First-principles data

PBE0 gives As2S3 in P-1, #2 (+2% biaxial strain in the (001) plane, other dimensions held) a calculated energy gap of 3.58 eV. Experiment gives unstrained As2S3 (amorphous) an optical gap of 2.3 eV (approximate one-photon absorption edge). GGA-PBEsol predicts that PtI2Br in C2/c, #15 (-1% biaxial strain in the (001) plane) (remark: doubtful: it relaxed to a cell whose proportions differ from the given one's by over 8%) has a calculated energy gap of 0.11 eV. r²SCAN predicts that MoRh6Sn in P4/mmm, #123 (+2% biaxial strain in the (001) plane, other dimensions held) has a calculated energy gap of 0.00 eV. DD-RSH-CAM gives K2SF2Cl4 in I4/mmm, #139 (on the lattice of K2SeF2Cl4) a calculated energy gap of 4.31 eV. r2SCAN+D3(BJ) gives Sb5Se2 in I4/mmm, #139 a calculated energy gap of 0.00 eV. HSE predicts that KO in Cmce, #64 (-1.5% uniaxial strain along [100]) has a calculated energy gap of 4.03 eV. HSE06@PBE gives ordered W0.5Mo0.5Se0.75Te1.25 in P3m1, #156 a calculated energy gap of 1.05 eV. r²SCAN predicts that Ag13In3 in Amm2 (+1% uniaxial strain along [100]) has a calculated energy gap of 0.00 eV. DSH+SOC gives C4H4Cl2HgN2O in P2_1/c, #14 (at 6 GPa) a calculated energy gap of 4.67 eV. r2SCAN+rVV10 gives Nb3TeSe in Cmcm, #63 a calculated energy gap of 0.00 eV. LDA gives V2Ta3Nb2C7 in R3m, #160 a calculated energy gap of 0.00 eV. HSE predicts that Mg3Hg4Se2Te5 in R3m (-1.6% uniaxial strain along [0001]) has a calculated energy gap of 0.61 eV.